DFT results

| crystal | symmetry | case | functional | remark | ionization energy [eV] |
|---|---|---|---|---|---|
| RbHg2InTe4 | I222 | (010)-oriented surface, 4.4 Å thick film | DFT-PBEsol | - | 5.39 |
| zircon-type ScAsO4 | - | (110)-oriented surface, 4.8 Å thick film | DFT-HSE06 | - | 9.05 |
| TlCO2H | - | slab model of the (001) surface, ~9 Å thick | HISS | - | 7.37 |
| GeAsSe | C2/m | freestanding sheet, 2 layers thick | r2SCAN+D3(BJ)-ATM | - | 4.94 |
| Sr2Ta2O7 | C2/m | (110) surface, 16.7 Å film | DFT-PBEsol | - | 6.11 |
| MgH2OCl2 | Pnma | (100)-oriented surface, 4.4 Å thick film | BLYP | - | 6.75 |
| BaZnTiSe4 | P4/nbm | (100)-oriented surface, 16.3 Å thick film | DFT-r2SCAN | - | 6.08 |
| Hf2ZrS2Se4 | C2/m | freestanding sheet, 1 ML | vdW-DF-C09 | - | 5.77 |
| Cs2SnHg2Te4 | C2/m | (010)-oriented surface, 9.4 Å thick film | DFT-HSE06 | - | 4.14 |
| Sr2NiO3Cl | P4/nmm | (100)-oriented surface, 3.8 Å thick film | DFT-HSE06 | - | 6.19 |
| W2SnS4Se2 | - | sheet | r2SCAN+rVV10 | doubtful | 5.80 |
| NiBi2F8 | - | neutral fluorine vacancy defect (next to 2 Ni) in a sheet, 33-atom host supercell | BEEF-vdW | doubtful | 5.73 |
| FrTl2Cl3 | I4/mmm | (100)-oriented surface, 7.0 Å thick film | DFT-HSE06 | - | 5.94 |
| BiTe2 | C2/m | sheet, 1 layer | r2SCAN+D3(BJ) | - | 5.09 |
| CdHg2Zn2Se5 | Imm2 | (010)-oriented surface, 8.3 Å thick film | DFT (LDA) | - | 5.49 |
| PbCdSnTe3 | Imm2 | (100)-oriented surface, 8.8 Å thick film | DFT-PBEsol | - | 4.49 |
| ZrO2 | C2/m | (010)-oriented surface, 7.4 Å thick film | r2SCAN+D3(BJ)-ATM | - | 6.44 |
| YWN3 | Ama2 | (010)-oriented surface, 14.5 Å thick film | DFT-HSE06 | - | 5.44 |
| CdZrF6 | Fm-3m | (001)-oriented surface, 4.2 Å thick film | DFT-r2SCAN | - | 9.55 |
| Pb2ZnO2Cl2 | C2/m | freestanding sheet, 2 layers thick | DFT (LDA) | - | 5.91 |
| Ba3Zn2P4 | C2/m | (010)-oriented surface, 4.3 Å thick film | r2SCAN+D3(BJ)-ATM | - | 2.39 |
| YMoN3 | Ama2 | (010) surface, 14.4 Å film | DFT-PBEsol | - | 4.76 |
| YInSnBr6 | P312 | (11-20)-oriented surface, 11.1 Å thick film | DFT-PBEsol | - | 6.01 |
| K2CuCoH6 | - | slab model of the (11-20) surface, approximately 11 Å thick, indexed in the ordered unit cell, with Br on the outermost H sites | DFT-r2SCAN | - | 5.71 |
| Na2CdSiSe4 | I-4 | (100)-oriented surface, 6.7 Å thick film | DFT-HSE06 | - | 6.14 |
| Bi2Sb4SeTe8 | Cm | freestanding sheet, 1 ML | HSE06+D3 | doubtful | 5.32 |
| Cs2PoCl2Br4 | I4/mmm | (101) surface, 6.3 Å film | SCAN+rVV10 | - | 6.65 |
| Mo3S5Te | - | selenium atom occupying a sulfur lattice site (site 3 of 5) in a sheet, 1-in-15 replacement | DFT (LDA) | doubtful | 5.32 |
| KHBr2 | P6_3/mmc | (11-20)-oriented surface, 12.8 Å thick film | vdW-DF-cx | - | 6.17 |
| PtSe2Br2 | C2/m | freestanding sheet, 1 ML | HSE06+D3 | - | 6.44 |
| WMo2Se6 | - | neutral Mo-on-Se antisite (next to 2 Mo and 1 W) in a sheet, 27-atom cell | DFT-HSE06 | doubtful | 4.85 |
| CoI3 | R-3 | freestanding sheet, 3 layers thick | rVV10 | - | 5.56 |